compound, symmetry, system, functional, remark, ΔE_sub [eV]
Cr2Hf2WC5, R-3m, "vanadium at the W position, 1 out of 4", r2SCAN+rVV10, doubtful: it includes the strain energy of another functional's geometry, -1.12
Mg2YAu2, I4/mmm, "Ga at the Au position, 1 out of 10", DFT-PBEsol, -, 0.52
HfSSe, P1, "As substituting for Se (site 1 of 5), 1 in 10", TM, doubtful: it includes the strain energy of another functional's geometry, 2.18
Co2ZrSi2, I4/mmm, "Zn at the Zr position, 1 out of 5", DFT-r2SCAN, -, 3.97
In4P2AsSb, I-4, "Ge at the As position, 1 out of 5", r2SCAN+D3(BJ)-ATM, doubtful, 1.40
AlB2-type ZrB2, P6/mmm, "Gd at the Zr position, 1 out of 8", DFT-r2SCAN, -, 1.85
Pb3Sn3S4Se2, P-1, "Au at the Sn position (next to 3 S and 3 Se), 1 out of 9", DFT-r2SCAN, "doubtful: the cells may differ in a second way, such as a distortion that only some of them made, so their differences needn't come from the stated change", 0.97
Ta2Nb5, C2/m, "Ti at the Nb position (next to 9 Nb and 5 Ta), 1 out of 20", DFT-HSE06, -, 0.17
NbIr3, Pm-3m, "Zn at the Ir position, 1 out of 24", DFT-PBEsol, doubtful, 1.00
ordered In0.5Ga0.5As, Amm2, "Sn at the As position (next to 1 As and 5 In), 1 out of 24", DFT-PBEsol, -, 0.35
HgZn7SeTe7, Pm, "Sb substituting for Te (site 3 of 7), 1 in 14", DFT-PBEsol, -, 1.06
NbW2MoS8, Pmm2, "Bi substituting for W (site 2 of 2), 1 in 4", DFT (LDA), doubtful: it includes the strain energy of another functional's geometry, 5.87
Ta3Sn, Pm-3n, "Na at the Ta position, 1 out of 24", PET-OMat-S (machine-learned potential), -, 2.25
MoP2, Cmc2_1, "Cr at the Mo position, 1 out of 12", r2SCAN+rVV10, -, 0.90
AgCu2Ga2, P4/mbm, "Pt substituting for Cu, 1 in 12", BEEF-vdW, doubtful: it includes the strain energy of another functional's geometry, -1.14
ScIrO4, P2_1/c, "Pd at the Ir position, 1 out of 8", optB86b-vdW, doubtful: it includes the strain energy of another functional's geometry, 1.26
MgZrNb2O8, P2, "vanadium at the Zr position, 1 out of 4", r2SCAN+rVV10, doubtful: it includes the strain energy of another functional's geometry, 3.69
Bi6TeO12, R-3, "Zr substituting for Bi, 1 in 12", DFT-HSE06, -, -5.46
PtTe, R-3m, "S at the Te position, 1 out of 14", SG4, doubtful: it includes the strain energy of another functional's geometry, 0.30
Sb2Se2Te, R-3m, "Ru at the Sb position, 1 out of 14", rVV10, doubtful, 0.68
HfTi2NbN4, P4mm, "Fe at the Ti position (site 1 of 2), 1 out of 8", DFT-PBEsol, -, 3.88
InAl5As6, C2, "Cd at the In position, 1 out of 4", SevenNet-0 (machine-learned potential), -, 0.12
ZnGa2O4, Imma, "Mg at the Zn position, 1 out of 4", DFT (LDA), doubtful: it includes the strain energy of another functional's geometry, -2.94
Cu3NbSeTe3, R3m, "Br at the Se position, 1 out of 4", r2SCAN+D3(BJ), -, 1.17